We ran PBEsol on HSE06 bands with spin–orbit coupling on SrAlSiH in P3m1 (-1.5% biaxial strain in the (0001) plane) and found that its Tr(μh)/3 at T = 300 K is 196.2 cm2/V·s, its ⟨μh⟩ in the strained plane (300 K) is 217.1 cm2/V·s and its out-of-plane hole mobility at 300 K (normal to the strain plane) is 154.3 cm2/V·s. In the lab, AlN (P63mc) shows a hole mobility of 14 cm²/(V s) (298 K). We ran PBEsol on HSE06 bands with spin–orbit coupling on AlN in F-43m and found that its Tr(μh)/3 at T = 300 K is 26.30 cm2/V·s. When tetragonal PbTiO3 in P4mm, No. 99 (-1% (001) biaxial strain) is calculated with PBEsol on HSE06 bands with spin–orbit coupling, the Tr(μh)/3 at T = 300 K is 68.08 cm2/V·s, the ⟨μh⟩ in the strained plane (300 K) is 85.44 cm2/V·s and the out-of-plane hole mobility at 300 K (normal to the strain plane) is 33.36 cm2/V·s. When AlBNP in R3m, No. 160 (shear strain of +3% between the [1-100] and [0001] directions) is calculated with PBEsol on HSE06 bands with spin–orbit coupling (remark: doubtful), the Tr(μh)/3 at T = 300 K is 170.2 cm2/V·s.